Crystal  Case  Functional  Volume/cation [Å3]  c/a axial ratio  Average biaxial film stress σ$_{f}$ (compressive negative) [GPa]
GaN, layered hexagonal, buckling suppressed by constraint, cation-site dopants Zn (8.33%) and Si (8.33%)  epitaxially strained to the (0001) plane of the wurtzite phase at 0% biaxial strain, single Ga$_{40}$Zn$_{4}$Si$_{4}$N$_{48}$ SQS  r2SCAN+rVV10  21.65  1.581  -18.1